Computed values

Q: What does a learned potential (on structures that it relaxed and DFT didn't) give for ilmenite-type SnMgO3 (ion: O, by: vacancy, directions: 3)?
A: The migration barrier for O by vacancies in all three directions, by a learned potential is 1.24 eV.